PBE gives tetragonal tantalum carbide [I4/mmm] (ε_biaxial = -1.6%, strain plane (001)) a mean density of states in a window of roughly ±0.4 eV centred on EF of 0.307 states/eV per atom.

r²SCAN predicts that the point defect Ga_Ge in tetragonal Ru2GeSi [P4/mmm] (1/8 substitution) has a mean density of states in a window of roughly ±0.4 eV centred on EF of 0.167 states/eV per atom.

r²SCAN gives the point defect H_i (q = 0) in gamma-zirconium monohydride (32 atoms/cell) a mean density of states in a window of roughly ±0.4 eV centred on EF of 0.476 states/eV per atom.

r²SCAN predicts that the point defect Ga_Ge (site 1 of 4) in monoclinic CoPd2NiGe4 [Pm] (x_Ga = 25%) has a mean density of states in a window of roughly ±0.4 eV centred on EF of 0.361 states/eV per atom.